DFT results

| compound | system | theory | remark | result |
|---|---|---|---|---|
| amorphous InGaZnO4 | In atom (with a share of the trapped electrons; neighbours O at 2.08, 2.10 and 2.36 Å; nearest metal Zn at 2.93 Å; 3.27 Å from the defect) at an O vacancy holding one H (charge -1; as H on metal; the missing O was bonded to 2 In, 1 Ga and 1 Zn; nearest metals Zn at 1.6 Å, Ga at 2.2 Å, In at 2.4 Å, Ga at 3.1 Å and In at 3.3 Å) | LAK ΔSCF on r²SCAN geometries | not checked against measurements; a learned potential made the glass; metals trap two of the electrons, and in HSE06 such forms are almost never as stable as charge +1; without the cell's charged background, about 0.2 eV higher per unit of positive charge | In 3d core-level binding energy shift relative to the In average in the defect-free film -0.24 eV |
| cubic In2O3 | defect pair of a Ga dopant on an In site and an O vacancy defect (Ga_In–Vac_O), charge +2, on the In site with 6 O at 2.13 to 2.23 Å, atom: In with 5 O at 2.10 to 2.16 Å, 2.4 Å from the defect | HSE06 ΔSCF on r²SCAN geometries | such values missed their lab check, which had only other elements | In 3d XPS chemical shift vs. the equivalent site in the defect-free crystal 1.17 eV; In 3d core-level binding energy shift relative to the average over In sites in the perfect crystal 1.12 eV |
| amorphous oxide with a metal composition of In:Ga:Zn = 3:1:2 | In atom (neighbours O at 2.04, 2.05, 2.13, 2.26 and 2.26 Å; nearest metal Zn at 2.77 Å), undefected host, quenched structure no. 4 | LAK ΔSCF on r²SCAN geometries | not checked against measurements; a learned potential made the glass | In 3d core-level binding energy shift relative to the In average in the defect-free film -0.28 eV |